Within DFT-LDA, Mg3HgSSe3 [Amm2] is found to have an enthalpy of formation of -1.07 eV per atom. orthorhombic Ti3Ni3InGa2 [Amm2] was studied in r2SCAN meta-GGA, where its enthalpy of formation equals -0.49 eV per atom. Within DFT (PBEsol), tetragonal ZrCuIn2 [P4/mmm] (remark: without LO-TO splitting) is found to have a highest-frequency Γ mode without LO–TO splitting of 223 1/cm. Within DFT (PBEsol), tetragonal SnPb3S8 [P422] is found to have a volume of 22.6 Å^3/atom. monoclinic Y4Hf3ZrSb4 [C2/m] was studied in DFT (PBEsol) (remark: without LO-TO splitting), where its highest-frequency Γ mode without LO–TO splitting equals 213 1/cm. Within PET-MAD-S 1.6 (machine-learned potential), AlInPBi [Pmm2] is found to have a compression modulus of 54 GPa. tetragonal Mg2Pt5Cu [I4/mmm] was studied in DFT (PBEsol), where its electronic density of states near the Fermi level (within about 0.2 eV) equals 0.592 states/eV per atom, its VRH shear modulus G equals 87.00 GPa, its E_Hill equals 227.4 GPa, its elastic stiffness constant C11 equals 346.3 GPa, its elastic stiffness constant C12 equals 95.38 GPa and its elastic stiffness constant C13 equals 158.2 GPa. tetragonal Ta4CrRu3N4 [I4mm] was studied in PET-OMat-S (machine-learned potential), where its polycrystalline transverse sound velocity equals 3.137 km/s and its Debye characteristic temperature from elastic data equals 455.7 K.